Computed values

| formula | symmetry | theory | remark | Na6TePo2–Li6TePo2 mixing energy (Immm endmembers as reference) [meV/atom] |
|---|---|---|---|---|
| Na5LiTePo2 | Imm2 | HSE06 | doubtful: it includes the strain energy of another functional's geometry | 18.38 |